Computed values

| crystal | case | theory | remark | polarization induced by 1 MV/cm (normal to the film, in the softer sense) [μC/cm²] | energy density stored at 1 MV/cm (normal to the film, in the softer sense) [J/cm³] |
|---|---|---|---|---|---|
| Zr-substituted perovskite SrTiO3 (1 Zr on Ti sites per 4 formula units) | (001) film at -1% biaxial strain, space group P1, pseudocubic axes a ≤ b, single domain at 0 K and fixed strain | r2SCAN+rVV10 with PBEsol's Born charges and ε∞ | this method missed its lab check; for one orientation of the dopants; the cell is polar, so this may be a frozen ferroelectric's response; r2SCAN+rVV10 missed a lab check of how strain shifts anatase's soft mode; omits the quantum motion that keeps real SrTiO3 non-polar | 3.91 | 2.00 |